Calculated properties

ordered PbTe0.5S0.5(11-20) slab in R-3m, No. 166, 4.4 Å thick by DFT-PBE => CBM depth below vacuum 3.27 eV
ZrNCl in R-3m, sheet, 3 layers by HSEsol => CBM depth below vacuum 4.51 eV
M'-YTaO4(0 1 0) slab in P2/c, No. 13, 16.3 Å thick by DFT-PBE => CBM depth below vacuum 3.38 eV
Sc5AlN6(1 0 0) slab in C2/m, No. 12, 13.4 Å thick by DFT (LDA) => CBM depth below vacuum 3.72 eV
ZrGeTe4(1 1 0) slab in Cmc21, No. 36, 7.7 Å thick by HSE06@PBE => CBM depth below vacuum 4.08 eV
NaBiS2 in R-3m, (11-20) surface, 6.1 Å film by DFT (r2SCAN) => CBM depth below vacuum 3.96 eV
rutile HfO2 in P42/mnm, (001) surface, 6.4 Å film by revTPSS => CBM depth below vacuum 2.01 eV; vs experiment: HfO2 (phase not stated): electron affinity 2.7 eV
BaAg2SnSe4(0 1 0) slab in I222, No. 23, 3.9 Å thick by HSE06@PBE => CBM depth below vacuum 3.68 eV
ordered PbTe0.5Se0.5(1 1 0) slab in Pmc21, No. 26, 16.1 Å thick by DFT (LDA) => CBM depth below vacuum 4.53 eV
AlN, (0001) film, about 15 Å thick, with In for the outermost Al by DFT-PBE => CBM depth below vacuum 2.25 eV
tetradymite-type Sb2SeTe2, 2D slab, 2 layers thick by PBEsol+D3(BJ) => CBM depth below vacuum 4.37 eV
ordered In0.5Ga0.5S in R3m, No. 160, 2D slab, 2 layers thick by r2SCAN+D3(BJ) (remark: doubtful) => CBM depth below vacuum 4.75 eV
ordered As2Se2.5S0.5, 2D slab by DFT-PBEsol => CBM depth below vacuum 3.79 eV
Zn2AsI(11-20) slab in P3m1, No. 156, 6.2 Å thick by DFT-PBEsol => CBM depth below vacuum 3.57 eV
Hf2Zr2S5Se3 in Cm, sheet, 1 layer by DFT (LDA) => CBM depth below vacuum 5.58 eV
BSbO4(1 0 0) slab in I-4, No. 82, 4.8 Å thick by HSE06@PBE => CBM depth below vacuum 2.12 eV